First-principles data

Ga₃IrZr₂ [P6₃/mmc]
functional: DFT-r2SCAN
modulus of rigidity (G): 84.1 GPa
Young's modulus: 214 GPa
lateral contraction ratio ν: 0.27
calculated density: 9.67 g/cm^3
K: 154 GPa
Ranganathan–Ostoja-Starzewski anisotropy index: 0.17